Crystal; Symmetry; Case; Functional; Remark; Integrated spin magnetization in the atom's Voronoi volume [electrons]
diamond cubic Si; Fd-3m; Au on Si's site, charge 0, spin 1/2, about C1 symmetry, nucleus: Si with 4 Si at 2.35 to 2.36 Å, 7.79 Å from the atom with the most spin; r²SCAN on HSE06 geometries; "not the lowest state that a search found; the ground state is unsure"; 0.031
4H-silicon carbide; -; point defect Co_i, 4H polytype, charge 0, spin 1/2, about Cs symmetry, nucleus: Si with 4 C at 1.87 to 1.99 Å and 1 Co at 2.22 Å, 2.22 Å from the atom with the most spin, mean of 2 alike; PBEsol on HSE06 geometries; this charge is never the stable one; 0.018